First-principles data

[transition-state theory on r2SCAN+rVV10] amorphous HfO2 with 6.7 OH per nm², reaction [C11H19O2]* + HfCp(NMe2)3 → NMe2* + [C11H19O2]Hf(C5H5)(NMe2)2* (HfCp(NMe2)3 = (cyclopentadienyl)tris(dimethylamido)hafnium) at a full inhibitor layer of 2,2,6,6-tetramethyl-3,5-heptanedione (enol) (bound by Hthd + OH* → C11H19O2* + H2O; 1.7 per nm²), 1.19 nm² cell, gas at 10 Pa (remark: not checked against measurements; from a constrained structure, not a true saddle; one patch of a glass that a learned potential made; with estimated vibrations): log10(ν / s⁻¹) of the reaction out of the adsorbed state at 250 °C = 8.1, lg(k/s⁻¹) for the reaction starting from the adsorbed state, 250 °C = -35.2
[transition-state theory on r2SCAN+rVV10] a-Si3N4 slab terminated by NH2 (4.3 nm⁻²) and NH (4.3 nm⁻²), reaction Ru(dmbd)(CO)3 → RuC9H10O3(NH2)* (in which the surface's Si-N bond parts, with what it took from the surface in brackets; Ru(dmbd)(CO)3 = tricarbonyl(2,3-dimethylbutadiene)ruthenium) at a full inhibitor layer of butanal (bound by butanal → C4H8O*; 0.9 per nm²), 1.16 nm² cell, gas at 10 Pa (remark: not checked against measurements; its edge-sharing tetrahedra may be unusually reactive; one patch of a glass that a learned potential made; the slab has a lower form; with estimated vibrations): log10(ν / s⁻¹) of the reaction out of the adsorbed state at 250 °C = 11.3, lg(k/s⁻¹) for the reaction starting from the adsorbed state, 250 °C = -1.8
[transition-state theory on r2SCAN+rVV10] bare Ru(0001) slab, reaction [C2H3O2]* + Hf(OtBu)4 → OtBu* + [C2H3O2]Hf(OtBu)3* (Hf(OtBu)4 = tetrakis(tert-butoxo)hafnium) at a full inhibitor layer of acetic acid (bound by AcOH → C2H3O2* + ½ H2; 7.6 per nm²), less one molecule per cell,, 1.57 nm² cell, gas at 10 Pa (remark: not checked against measurements; from a constrained structure, not a true saddle; with estimated vibrations): log10(ν / s⁻¹) of the reaction out of the adsorbed state at 250 °C = 11.8, lg(k/s⁻¹) for the reaction starting from the adsorbed state, 250 °C = -33.6
[transition-state theory on r2SCAN+rVV10] bare Cu(111) slab, reaction HfCp2Cl2 → Hf(C5H5)2Cl* + Cl* (HfCp2Cl2 = dichlorobis(cyclopentadienyl)hafnium) at a full inhibitor layer of aniline (bound by aniline → C6H6N* + ½ H2; 5.4 per nm²), less one molecule per cell,, 1.48 nm² cell, gas at 10 Pa (remark: not checked against measurements; a surface atom is drawn up, over an unknown barrier; from a constrained structure, not a true saddle; with estimated vibrations): log10(ν / s⁻¹) of the reaction out of the adsorbed state at 250 °C = 12.6, lg(k/s⁻¹) for the reaction starting from the adsorbed state, 250 °C = -13.9
[transition-state theory on r2SCAN+rVV10] amorphous Ta2O5 surface with an OH density of 4.7 nm⁻², reaction [C5H7O2]* + Ru(tmm)(CO)3 → [C5H7O2]Ru(tmm)(CO)2* + CO (Ru(tmm)(CO)3 = tricarbonyl(trimethylenemethane)ruthenium) at a full inhibitor layer of acetylacetone (enol) (bound by Hacac + OH* → C5H7O2* + H2O; 3.1 per nm²), 1.27 nm² cell, gas at 10 Pa (remark: not checked against measurements; an unconfirmed saddle; one patch of a glass that a learned potential made; the slab has a lower form; with estimated vibrations): log10(ν / s⁻¹) of the reaction out of the adsorbed state at 250 °C = 12.9, lg(k/s⁻¹) for the reaction starting from the adsorbed state, 250 °C = -8.2
[transition-state theory on r2SCAN+rVV10] bare W(110) slab, reaction Ru(EtCp)2 → Ru(EtCp)* + EtCp* (Ru(EtCp)2 = bis(ethylcyclopentadienyl)ruthenium) at a full inhibitor layer of pyridine (bound by pyridine → C5H4N* + ½ H2; 4.7 per nm²), 1.48 nm² cell, gas at 10 Pa (remark: not checked against measurements; from a constrained structure, not a true saddle; the inhibitors move aside, over an unknown barrier; with estimated vibrations): log10(ν / s⁻¹) of the reaction out of the adsorbed state at 250 °C = 12.6, lg(k/s⁻¹) for the reaction starting from the adsorbed state, 250 °C = -67.1
[transition-state theory on r2SCAN+rVV10] amorphous SiO2 with 4.1 OH per nm², reaction O-H* + HfCp(NMe2)3 → O-Hf(C5H5)(NMe2)2* + HNMe2 (HfCp(NMe2)3 = (cyclopentadienyl)tris(dimethylamido)hafnium) at a full inhibitor layer of methanesulfonic acid (bound by MeSO3H + OH* → CH3SO3* + H2O; 3.4 per nm²), 1.45 nm² cell, gas at 10 Pa (remark: not checked against measurements; from a constrained structure, not a true saddle; one patch of a glass that a learned potential made; the slab has a lower form; with estimated vibrations): log10(ν / s⁻¹) of the reaction out of the adsorbed state at 250 °C = 10.2, lg(k/s⁻¹) for the reaction starting from the adsorbed state, 250 °C = -11.1
[transition-state theory on r2SCAN+rVV10] bare TiN(100), reaction butanal → C4H7O* + H* (by C-H scission, with the H going to the surface's N), 1.16 nm² cell, gas at 10 Pa (remark: this method missed its lab check on sticking probabilities; the path was followed in a higher electronic state; with estimated vibrations): log10(ν / s⁻¹) of the reaction out of the adsorbed state at 250 °C = 13.5, lg(k/s⁻¹) for the reaction starting from the adsorbed state, 250 °C = 2.3
[transition-state theory on r2SCAN+rVV10] bare Mo(110) slab, reaction MoO2Cl2 → MoO2Cl* + Cl* at a full inhibitor layer of acetylacetone (enol) (bound by Hacac → C5H7O2* + ½ H2; 3.3 per nm²), less one molecule per cell,, 1.54 nm² cell, gas at 10 Pa (remark: not checked against measurements; from a constrained structure, not a true saddle; its electronic state is in doubt; with estimated vibrations): log10(ν / s⁻¹) of the reaction out of the adsorbed state at 400 °C = 13.2, lg(k/s⁻¹) for the reaction starting from the adsorbed state, 400 °C = 8.5
[transition-state theory on r2SCAN+rVV10] Cu native-oxide surrogate, Cu2O(100) with 5.6 bridging OH per square nanometer, reaction SiMe2(NMe2)2 → SiMe2(NMe2)* + NMe2* (with further changes of bonds; SiMe2(NMe2)2 = bis(dimethylamino)dimethylsilane), 1.43 nm² cell, gas at 10 Pa (remark: this method missed its lab check on sticking probabilities; the saddle covers only part of the step; with estimated vibrations): log10(ν / s⁻¹) of the reaction out of the adsorbed state at 250 °C = 12.2, lg(k/s⁻¹) for the reaction starting from the adsorbed state, 250 °C = -2.3
[transition-state theory on r2SCAN+rVV10] amorphous Al2O3 surface with an OH density of 7.2 nm⁻², reaction O-[C2H5]* + MoCl5 → O-MoCl4* + [C2H5]Cl at a full inhibitor layer of iodoethane (bound by EtI + H* → C2H5* + HI; 4.5 per nm²), less one molecule per cell,, 1.11 nm² cell, gas at 10 Pa (remark: not checked against measurements; one patch of a glass that a learned potential made; the slab has a lower form; with estimated vibrations): log10(ν / s⁻¹) of the reaction out of the adsorbed state at 400 °C = 12.0, lg(k/s⁻¹) for the reaction starting from the adsorbed state, 400 °C = 4.2
[transition-state theory on r2SCAN+rVV10] Si(100)-(2×1), with one H on each dimer atom, reaction AcOH → OAc* + H* (by O-H scission, opening one of the surface's Si-Si bonds; AcOH = acetic acid), 1.18 nm² cell, gas at 10 Pa (remark: this method missed its lab check on sticking probabilities; with estimated vibrations): log10(ν / s⁻¹) of the reaction out of the adsorbed state at 250 °C = 11.8, lg(k/s⁻¹) for the reaction starting from the adsorbed state, 250 °C = -2.0
[transition-state theory on r2SCAN+rVV10] bare Pt(111) slab, reaction BuPO3H2 → C4H10O3P* + H* (by C-H scission; BuPO3H2 = butylphosphonic acid), 1.07 nm² cell, gas at 10 Pa (remark: this method missed its lab check on sticking probabilities; its electronic state is in doubt; with estimated vibrations): log10(ν / s⁻¹) of the reaction out of the adsorbed state at 250 °C = 12.4, lg(k/s⁻¹) for the reaction starting from the adsorbed state, 250 °C = 4.8
[transition-state theory on r2SCAN+rVV10] hydroxylated monoclinic ZrO2(-111), with 4.5 bridging OH per nm², reaction O-H* + Ru(tmm)(CO)3 → O-Ru(CO)3(tmm·H)* (Ru(tmm)(CO)3 = tricarbonyl(trimethylenemethane)ruthenium) at a full inhibitor layer of bis(dimethylamino)dimethylsilane (bound by SiMe2(NMe2)2 + H* → SiC4H12N* + C2H7N; 2.3 per nm²), less one molecule per cell,, 1.33 nm² cell, gas at 10 Pa (remark: not checked against measurements; with estimated vibrations): log10(ν / s⁻¹) of the reaction out of the adsorbed state at 250 °C = 12.9, lg(k/s⁻¹) for the reaction starting from the adsorbed state, 250 °C = 0.1